Computed values

crystal & space group & method & largest ω$_{LO}$ among the polar modes [cm^-1] \\
\hline
shimazakiite-4O (calcium pyroborate) & - & DFT-r2SCAN & 1481 \\
barium nickel iron fluoride (BaNiFeF$_{7}$) & Cc & r2SCAN+U and HSE06 & 605 \\